As1 Ga2 P1, (110)-oriented film, about 10 Å thick by SOGGA -> CBM depth below vacuum 4.18 eV